First-principles data

Task: estimate the r²SCAN result for gallium-site rhenium in wurtzite GaN (net spin moment: 1 μB for charge +1, 0 μB for charge 0) (remark: one charge would lose its carrier to a band).
Answer: mass-weighted displacement ΔQ between the charge states (+1/0) 1.61 amu^½ Å and largest displacement of an atom between the charge states (+1/0) 0.09 Å

Task: estimate the r2SCAN-D4//ωB97X-D3(BJ) result for electron-impact dissociative attachment of RhF<sub>3</sub> gas forming RhF<sub>2</sub> and F⁻ (remark: not checked against measurements).
Answer: thermochemical threshold energy at 0 K -0.19 eV

Q: What does r²SCAN give for an O atom (neighbours Ga at 1.85 Å (which has 4 O), Zn at 1.91 Å (4 O), In at 2.14 Å (5 O)) in a-InGaZnO (In:Ga:Zn = 4:2:3) (quenched, defect-free, sample ID 3) (remark: not checked against measurements; a learned potential made the glass)?
A: The initial-state O 1s binding-energy shift (relative to its element's mean in the defect-free film) is -0.29 eV.

Task: estimate the CCSD(T)//ωB97X-D3(BJ) result for the gas-phase dissociative electron attachment e⁻ + SnH(OH)2 → SnH(OH) + OH⁻ (remark: not checked against measurements).
Answer: thermochemical threshold energy at 0 K 0.59 eV

Task: estimate the CCSD(T)//PBE0-D3(BJ) result for the gas-phase reaction AlCl2(NHiPr) → AlCl2(NH2) + propene (remark: not checked against measurements).
Answer: reaction enthalpy at 298 K 62.7 kJ/mol

Q: What does HSE06-D3//r2SCAN+rVV10 give for BCl<sub>3</sub> on H-terminated Si(111), all top-layer Si dangling bonds capped by H (adsorbed without dissociation, 0.87/nm²) (remark: not checked against measurements)?
A: The adsorption energy (negative if bound) is -0.35 eV.

Task: estimate the HSE result for Al on W's site in a stack of amorphous HfO2 between W(110) electrodes with 6.2 more O per nm² (in the electrode's outer plane at interface 1, at a site bonded to 2 O + 6 W, 8.8×10¹³ per cm²) (remark: one site in one model; includes a wider rearrangement of the stack; only its sign was checked against measurements).
Answer: shift of the electron barrier (positive if the effective work function rises) 0.00 eV

Task: estimate the r2SCAN ΔSCF on r2SCAN+rVV10 geometries result for a surface O atom (bonded to Ga, and to C of the adsorbate; 0.3 Å above the adsorbate-free surface's top heavy atom) beside intact adsorbed C2H4 on bare a-InGaZnO<sub>4</sub> (adsorbed at a surface density of 0.86 × 10¹⁴ per cm²) (remark: its lab check passed, but had no case like this; one small patch, and a learned potential made the glass; a bond of the surface opens).
Answer: core-level O 1s binding energy (from the vacuum level of the adsorbate-free surface, calibrated to one measured line) 536.51 eV, core-level O 1s binding-energy shift (relative to the substrate's own line) 0.47 eV, initial-state part of the O 1s shift (relative to the substrate's own line) -0.58 eV and final-state (screening) part of the O 1s shift (relative to the substrate's own line) 1.05 eV

Q: What does HSE06 (relaxed in HSE06) give for substitutional F on the O site in amorphous In-Ga-O (In:Ga = 1:5) (O position with first-shell Ga at 1.83, 1.85 Å and In at 2.13 Å in the undefected host, E<sub>F</sub> at the CB minimum, (1/2)F<sub>2</sub> and (1/2)O<sub>2</sub> as energy references) (remark: a learned potential made the glass; not checked against measurements; one site in one model; the ion has left its site, so it's more like an interstitial near a neutral vacancy)?
A: The formation energy (charge -1) is 0.82 eV.

Q: What does PBE0-D3(BJ) give for the gas-phase reaction GaMe2Et → GaMeEt + Me (remark: not checked against measurements)?
A: The bond dissociation enthalpy at 298 K is 305.9 kJ/mol and the reaction entropy at 298 K and 1 bar is 150 J/(mol K).

Q: What does PBE0-D3(BJ) give for gaseous GeCl2(NMe3)?
A: The dipole moment is 6.06 D, the HOMO energy is -6.92 eV, the calculated HOMO-LUMO gap is 6.34 eV, the zero-point energy is 330.8 kJ/mol, the standard entropy at 298 K is 418 J/(mol K) and the harmonic wavenumber of the strongest infrared band is 3037 cm-1.

Q: What does RPBE give for S diffusion along the Σ11 [1-10] symmetric tilt boundary with a (113) boundary plane in fcc Cu (remark: the same calculation in r2SCAN missed its lab check)?
A: The activation energy including any defect formation (along [1-10]) is 1.09 eV, the activation energy including any defect formation (along [33-2]) is 1.29 eV, the activation energy in the easiest direction minus the bulk's is -0.19 eV and the activation energy in the easiest direction minus the bulk's, plus the segregation energy is -0.49 eV.